| formula | space group | method | states at the Fermi level [per eV per atom] |
|---|---|---|---|
| Al3 Pt2 Sr1 | C2/m | r2SCAN | 0.42 |
| Ag2 Au1 Mg1 | F-43m | r2SCAN | 0.27 |
| Cr1 Cu2 Pd9 | P4/mmm | r2SCAN | 1.23 |
| Ru3 Ta2 V1 | Cmmm | r2SCAN | 0.89 |
| Ba3La3MgSe8 | R-3m | r2SCAN+rVV10 | 0.26 |
| Ba3Ni(CN)3 | P63/m | r2SCAN | 0.20 |
| Co1 Ir1 Ni2 | P2/m | r2SCAN | 0.95 |
| Th3P4-type Nd3Te4 | - | r2SCAN+rVV10 | 0.67 |